Simulation summary

rSCAN run on PtHgIn [P3m1], -1.2% biaxial strain in the (0001) plane finished: electronic density of states near the Fermi level (within about 0.2 eV) = 0.373 states/eV per atom
PBE+D3(BJ) run on S4VW [P-6m2] finished: electronic density of states near the Fermi level (within about 0.2 eV) = 0.316 states/eV per atom, spin polarization near the Fermi level = -36.16 %, largest local spin magnetic moment μ_spin = 0.593 μ_B
PBEsol run on ordered Mg0.5Cd0.5CuO2 [R3m] finished: electronic density of states near the Fermi level (within about 0.2 eV) = 0.702 states/eV per atom, spin polarization near the Fermi level = -13.49 %, largest local spin magnetic moment μ_spin = 0.225 μ_B
LDA+SOC run on PtS4Ti [P-3m1] finished: electronic density of states near the Fermi level (within about 0.2 eV) = 0.232 states/eV per atom